Calculated properties

r2SCAN gives a Ga atom (bonded to 4 O; 3.70 Å from the defect) at interstitial H (charge +1; as a hydroxyl; nearest metals In at 2.4 Å, In at 2.6 Å, Ga at 2.9 Å, In at 3.0 Å and Ga at 3.1 Å) in amorphous InGaZnO4 (remark: such values missed their lab check; a learned potential made the glass) a ⁷¹Ga C_Q of -11.8 MHz and an EFG tensor asymmetry of 0.26.